{"formula": "rhombohedral Mg4Ge3Se5Te2", "sg": "R3m, rhombohedral", "case": "-1% biaxial strain in the (0001) plane", "xc": "MACE-MPA-0 (machine-learned potential)", "cell volume per atom [Å^3/atom]": 23.1}
{"formula": "trigonal Sn4HfSe10", "sg": "P-3m1, trigonal", "xc": "r2SCAN+rVV10", "cell volume per atom [Å^3/atom]": 26.2}
{"formula": "L12 TaIr3", "sg": "Pm-3m", "xc": "r²SCAN", "DOS within ~0.2 eV of EF [states/eV per atom]": 0.315, "average band velocity magnitude at EF [10⁵ m/s]": 6.595, "modulus of rigidity (Hill average) [GPa]": 225.8, "aggregate Young's modulus Y (VRH) [GPa]": 557.6, "C11 [GPa]": 576.4, "C12 [GPa]": 237.7}
{"formula": "hexagonal PtCo4Fe", "sg": "P6/mmm, hexagonal", "case": "+4.5% shear strain between [0001] and [11-20]", "xc": "optB88-vdW", "DOS within ~0.2 eV of EF [states/eV per atom]": 0.846, "spin polarisation of the electronic states near the Fermi level [%]": -67.30, "highest spin moment of any atom [μB]": 2.654}
{"formula": "Hg4S2SeTe", "sg": "I-42m", "xc": "DFT-LDA", "cell volume per atom [Å^3/atom]": 26.9}
{"formula": "triclinic CsB3S5", "sg": "P1, triclinic", "xc": "optB88-vdW", "conduction-band effective mass [m_0]": 1.18}
{"formula": "tetragonal SnZnRb2Te4", "sg": "I-42m, tetragonal", "xc": "r²SCAN", "conduction-band effective mass [m_0]": 0.36}
{"formula": "cubic PtErSb", "sg": "F-43m, cubic", "xc": "GGA-PBEsol", "DOS within ~0.4 eV of EF [states/eV per atom]": 1.818, "spin polarisation of the electronic states near the Fermi level [%]": -83.41, "highest spin moment of any atom [μB]": 2.639}
{"formula": "Al6Si5", "sg": "R-3c", "case": "+2% uniaxial strain along [0001]", "xc": "GGA-PBEsol", "hole conductivity effective mass (directional harmonic mean) [m_0]": 0.330, "strain-induced change in total energy [meV/atom]": 3.301, "axial stress under uniaxial loading (tensile positive) [GPa]": 2.815}
{"formula": "Mo7Co6", "sg": "R-3m", "xc": "GGA-PBEsol", "computed band gap Eg [eV]": 0.00}
{"formula": "monoclinic Sn2In3Cu2", "sg": "C2/m, monoclinic", "xc": "GGA-PBEsol", "remark": "without LO-TO splitting", "top zone-centre optical mode [cm-1]": 162}
{"formula": "orthorhombic Ga5Ir2Ba", "sg": "Immm, orthorhombic", "case": "on the lattice of BaNi2Ga5", "xc": "r²SCAN", "DOS within ~0.2 eV of EF [states/eV per atom]": 0.401, "modulus of rigidity (Hill average) [GPa]": 42.25, "aggregate Young's modulus Y (VRH) [GPa]": 111.7, "polycrystalline Poisson's ratio ν (Hill average)": 0.322, "longitudinal sound speed in the polycrystalline material [km/s]": 4.024, "aggregate shear-wave velocity VS [km/s]": 2.061}
{"formula": "GdY2Zn6Al6", "sg": "Fmmm", "xc": "HSE", "computed band gap Eg [eV]": 0.00}
{"formula": "cubic Mn2CuSe4", "sg": "Fd-3m, cubic", "case": "spins up-up-down-down", "xc": "OFR2", "computed band gap Eg [eV]": 0.00}
{"formula": "PbGe3SSe3", "sg": "Cm", "case": "-0.75% uniaxial strain along [010]", "xc": "HSE", "maximum distance from Se to its first-shell neighbors [Å]": 3.433, "average Poisson strain [%]": 0.335}
{"formula": "triclinic ZnAg2GeSe2Te2", "sg": "P1, triclinic", "xc": "PET-MAD-S 1.6 (machine-learned potential)", "lowest q = 0 optical phonon frequency ν_opt (minus sign if imaginary) [cm-1]": 21.55}
{"formula": "trigonal WNbCr2N4", "sg": "P3m1, trigonal", "xc": "PET-OMat-S (machine-learned potential)", "modulus of rigidity (Hill average) [GPa]": 34.95, "aggregate Young's modulus Y (VRH) [GPa]": 99.70, "C11 [GPa]": 294.9, "C12 [GPa]": 201.0, "C13 [GPa]": 183.3, "C33 [GPa]": 310.4}
{"formula": "cubic PbBaGe2O6", "sg": "Fm-3m, cubic", "xc": "GGA-PBEsol", "computed band gap Eg [eV]": 0.00}
{"formula": "rhombohedral Sn2FeMgO6", "sg": "R3, rhombohedral", "xc": "r2SCAN+rVV10", "DOS within ~0.2 eV of EF [states/eV per atom]": 0.494, "spin polarisation of the electronic states near the Fermi level [%]": -96.87, "highest spin moment of any atom [μB]": 3.588}
{"formula": "monoclinic SnNbHf2S8", "sg": "P2/m, monoclinic", "xc": "HISS+SOC", "computed band gap Eg [eV]": 0.00}
{"formula": "hexagonal MoZr2C2", "sg": "P-6m2, hexagonal", "case": "on the lattice of Ti2MoC2", "xc": "WC", "DOS within ~0.2 eV of EF [states/eV per atom]": 0.306}
{"formula": "rhombohedral InPbAsSe", "sg": "R3m, rhombohedral", "case": "on the lattice of CdInAsSe", "xc": "r²SCAN", "computed band gap Eg [eV]": 0.00}
{"formula": "AgRu", "sg": "P4/mmm", "xc": "SevenNet-l3i5 (machine-learned potential)", "cell volume per atom [Å^3/atom]": 15.7}
{"formula": "monoclinic NbTaCr2C4", "sg": "P2/m, monoclinic", "xc": "MACE-MPA-0 (machine-learned potential)", "incompressibility [GPa]": 277}
{"formula": "R-phase bismuth ferrite", "case": "+1.8% shear strain between [1-100] and [11-20]", "xc": "HSE", "net spin moment [μB/atom]": 0.00, "measured": "BiFeO3 (perovskite): saturation moment per atom 0.01 μB (in a saturating field, 5 K, weak ferromagnetism of canted antiferromagnet, epitaxial film, SQUID magnetometry)"}
{"formula": "cubic NiCo", "sg": "Pm-3m, cubic", "xc": "WC", "DOS within ~0.2 eV of EF [states/eV per atom]": 1.762, "average band velocity magnitude at EF [10⁵ m/s]": 2.243, "spin polarisation of the electronic states near the Fermi level [%]": -78.78, "highest spin moment of any atom [μB]": 1.688, "measured": "NiCo (Fm-3m): ordered moment 1.8 μB (for Co, neutron diffraction)"}
{"formula": "CsRbO2", "sg": "C2", "case": "C2 order with 62% unlike pairs", "xc": "DFT-LDA", "hole conductivity effective mass (directional harmonic mean) [m_0]": 4.044, "configurational energy (C2/c ordering taken as zero) [meV/atom]": 2.539}
{"formula": "tetragonal Sn2Fe2Y", "sg": "I4/mmm, tetragonal", "xc": "PBEsol+DMFT", "largest lasting magnetic moment of any d shell in the paramagnetic regime [μB]": 2.169, "maximum short-time (τ = 0) d-shell moment [μB]": 2.519}
{"formula": "Cs2InCl5", "sg": "P4/mmm", "case": "+0.5% uniaxial strain along [100]", "xc": "DFT-LDA", "remark": "doubtful: the pseudopotential, basis or grid may have caused an error", "conduction-band effective mass [m_0]": 1.03}
{"formula": "Sb6TeSe3", "sg": "Pm", "xc": "HSE", "computed band gap Eg [eV]": 0.00}
{"formula": "trigonal MoBaPO6", "sg": "P312, trigonal", "xc": "HSE", "computed band gap Eg [eV]": 2.29}
{"formula": "orthorhombic SnSr4GeO8", "sg": "Cmmm, orthorhombic", "xc": "MS0", "conduction-band effective mass [m_0]": 0.39}